compound & space group & theory & remark & formation energy referenced to the P3m1 phases of HfV$_{8}$W$_{3}$ and HfV$_{8}$Mo$_{3}$ [meV per atom] \\
\hline
WMo$_{2}$V$_{8}$Hf & P3m1, No. 156 & LDA & doubtful: it includes the strain energy of another functional's geometry & -0.831 \\